Computed values

TaTi7Si7Ge [Pm], neutral silicon vacancy (site 1 of 7), 32-atom cell, from the pure elements by r2SCAN (remark: doubtful: it includes the strain energy of another functional's geometry) -> formation energy 1.78 eV
La6CoZn2 [P-62m], neutral lanthanum vacancy (14-fold site), 27-atom cell, from the pure elements by HSE06 (remark: doubtful: it includes the strain energy of another functional's geometry) -> formation energy 1.19 eV
MgHgZn2Te4 [R3m], neutral zinc vacancy (site 2 of 2), 32-atom cell, from the pure elements by MS0 (remark: doubtful: it includes the strain energy of another functional's geometry) -> formation energy 2.34 eV
Pb3SnSe2Te2 [R3m], neutral tellurium vacancy (next to 6 Pb), 32-atom cell, from the pure elements by LDA -> formation energy 2.09 eV
Hg3S2F2 [I2_13], neutral mercury vacancy, 28-atom cell, from the pure elements by PBEsol (remark: doubtful: the cell, or its vacuum, may be too small for this result) -> formation energy 1.59 eV
Pd6AuSn12 [R-3], neutral Au interstitial, 38-atom cell, from the pure elements by r2SCAN -> formation energy -1.36 eV
Rb2CoNi2S4 [Fmmm], neutral H interstitial, 36-atom cell, from the pure elements by MACE-MPA-0 (machine-learned potential) -> formation energy 0.08 eV
Be17Hf2 [R-3m], neutral Be vacancy (12-fold site), 38-atom cell, Be-rich by r2SCAN -> formation energy 2.10 eV
Ag3NbSe2Te2 [Cmm2], neutral Nb interstitial, 32-atom cell, from the pure elements by WC (remark: doubtful: it includes the strain energy of another functional's geometry) -> formation energy 1.26 eV
Zr4SnSe5Te5 [P3m1], neutral Sn-on-Te antisite (site 4 of 5), 45-atom cell, from the pure elements by r2SCAN+D3(BJ) -> formation energy 2.85 eV
HgZn3STe3 [P3m1], neutral tellurium vacancy (next to 3 Hg and 1 Zn), 32-atom cell, from the pure elements by PBEsol -> formation energy 0.94 eV
Cd2Sn2AsSb3 [C2], neutral helium interstitial, 32-atom cell, from the pure elements by HSE06 (remark: doubtful: it includes the strain energy of another functional's geometry) -> formation energy 0.44 eV
W2B3 [Imm2], neutral tungsten vacancy (8-fold site), 25-atom cell, B-rich by LDA (remark: doubtful: it includes the strain energy of another functional's geometry) -> formation energy 3.20 eV
Pb2Ti4O9F2 [C2/m], neutral Pb vacancy, 34-atom cell, from the pure elements by r2SCAN+rVV10 -> formation energy 5.48 eV
Ba4GaO [Pmn21], neutral Ba vacancy (13-fold site), 24-atom cell, from the pure elements by PBEsol (remark: doubtful: a label or description may not fit the structure that was computed) -> formation energy 0.60 eV
Sn2Si5Ge7 [P1], neutral germanium antisite on the silicon site (site 1 of 5), 28-atom cell, from the pure elements by r2SCAN+rVV10 -> formation energy -0.03 eV
Co3Cu3Te8 [R-3m], neutral cobalt vacancy, 28-atom cell, from the pure elements by HSE06 (remark: doubtful: it includes the strain energy of another functional's geometry) -> formation energy 1.89 eV
Pb8S5Se3 [Pmm2], neutral selenium vacancy (site 1 of 3), 32-atom cell, from the pure elements by vdW-DF-cx (remark: doubtful: it includes the strain energy of another functional's geometry) -> formation energy 2.38 eV
Hf2TaSSe5, neutral hafnium vacancy (next to 2 S and 4 Se) in a sheet, 27-atom cell, from the pure elements by PBEsol -> formation energy 5.55 eV
TiAlN2 [I-42d], neutral aluminum vacancy, 32-atom cell, from the pure elements by PBEsol -> formation energy 2.07 eV
Mg2Rh3Si [Cmmm], neutral silicon antisite on the magnesium site (next to 2 Mg, 8 Rh and 4 Si), 36-atom cell, from the pure elements by r2SCAN+SOC (remark: doubtful: it includes the strain energy of another functional's geometry) -> formation energy -0.75 eV
ZnAl4O7 [C2/c], neutral zinc antisite on the aluminum site (site 2 of 2), 48-atom cell, from the pure elements by MACE-MPA-0 (machine-learned potential) -> formation energy 4.94 eV
Ti3TaNb2Ru6 [P-3m1], neutral titanium antisite on the niobium site, 36-atom cell, from the pure elements by PBEsol -> formation energy -1.28 eV
Ca2HgI4 [R-3m], neutral Ca vacancy, 28-atom cell, from the pure elements by MACE-MPA-0 (machine-learned potential) (remark: doubtful: it includes the strain energy of another functional's geometry) -> formation energy 4.88 eV
Zr6SnBi2 [P31m], neutral zirconium vacancy (11-fold site), 27-atom cell, from the pure elements by PBEsol -> formation energy 2.13 eV
MoCr4Pt [F-43m], neutral molybdenum antisite on the platinum site, 24-atom cell, from the pure elements by r2SCAN+SOC -> formation energy 0.65 eV
Mg5ZnGa4 [P4/mmm], neutral Zn-on-Ga antisite (site 2 of 2), 40-atom cell, from the pure elements by HSE06 (remark: doubtful: it includes the strain energy of another functional's geometry) -> formation energy 0.06 eV
Cs2BiF6 [P-3m1], neutral cesium vacancy, 27-atom cell, from the pure elements by SevenNet-l3i5 (machine-learned potential) -> formation energy 4.93 eV
Pd7GaAs2 [I4/mmm], neutral palladium self-interstitial, 30-atom cell, from the pure elements by MS1 (remark: doubtful: it includes the strain energy of another functional's geometry) -> formation energy 0.38 eV
GeSi2C2Sn [P1], neutral Sn-on-Ge antisite, 24-atom cell, from the pure elements by optB88-vdW (remark: doubtful: it includes the strain energy of another functional's geometry) -> formation energy 1.99 eV
KNiRhCl6 [P312], neutral Cl interstitial, 27-atom cell, from the pure elements by MACE-MPA-0 (machine-learned potential) -> formation energy 0.51 eV
Ba4Sn2Bi5 [P-1], neutral tin vacancy, 33-atom cell, from the pure elements by BLYP (remark: doubtful: it includes the strain energy of another functional's geometry) -> formation energy -0.45 eV